Formula, Symmetry, Theory, Remark, Magnetic moment [μB/atom]
ScPb, P4/mmm, r²SCAN, the magnetic order is undecided, 0.35
Zn2InSbO6, R3, r²SCAN, -, 0.00
YMnB, P4/nmm, r²SCAN, the magnetic order is undecided, 0.69
ZrS2, P-3m1, HSE06+D3, -, 0.00